Calculated properties

| Compound | Symmetry | System | Functional | Result |
|---|---|---|---|---|
| WGaScO6 | #163 | on the lattice of ScInWO6 | PBEsol | lowest optical phonon at the zone centre (negative if imaginary) -74.88 cm⁻¹ |
| ordered ZnS0.875Se0.125 | #156 | - | r²SCAN | lowest optical phonon at the zone centre (negative if imaginary) 31.86 cm⁻¹; mean lattice thermal conductivity at 300 K 18.28 W/(m K); lattice thermal conductivity across the c axis at 300 K 20.14 W/(m K); lattice thermal conductivity along the c axis at 300 K 14.57 W/(m K); mean lattice thermal conductivity at 300 K with a single isotope of each element 19.31 W/(m K) |
| ordered MgS0.8Te0.2 | #119 | -1% biaxial strain in the (001) plane | PBEsol | lowest optical phonon at the zone centre (negative if imaginary) 45.65 cm⁻¹; mean electronic relative permittivity 4.538; long-wavelength refractive index (mean over directions) 2.130; birefringence (extraordinary less ordinary index) -0.003 |
| Pt2CuIn | Fm-3m | - | HSE06 | lowest optical phonon at the zone centre (negative if imaginary) 91.92 cm⁻¹ |
| Al2BaC2 | #164 | - | PET-MAD-S 1.6 (machine-learned potential) | lowest optical phonon at the zone centre (negative if imaginary) 110.6 cm⁻¹ |
| copper(III) fluoride | #12 | - | rVV10 | lowest optical phonon at the zone centre (negative if imaginary) 147.2 cm⁻¹ |
| beta-zirconium molybdate | - | -2.25% uniaxial strain along [001] | PBEsol | lowest optical phonon at the zone centre (negative if imaginary) 61.57 cm⁻¹; mean electronic relative permittivity 4.995; long-wavelength refractive index (mean over directions) 2.235 |
| NaRb2AsF6 | #225 | - | r²SCAN | lowest optical phonon at the zone centre (negative if imaginary) 57.76 cm⁻¹; mean electronic relative permittivity 2.331; long-wavelength refractive index (mean over directions) 1.527; birefringence (extraordinary less ordinary index) 0.000 |